compound & symmetry & case & theory & remark & formation energy E_f [eV] \\
\hline
CrN & I4/mmm & neutral Cr vacancy, 32-atom cell, Cr-rich & PBE & doubtful: it includes the strain energy of another functional's geometry & 0.89 \\
trigonal AlLiS2 & P3m1 & neutral vacancy on the Al sublattice, 36-site supercell, all Δμ = 0 relative to the elemental phases & PBE & - & 4.80 \\